Calculations on the (100) surface of V5Si (Cmmm) (6.1 Å film) with HSE yield a work function φ of 5.02 eV.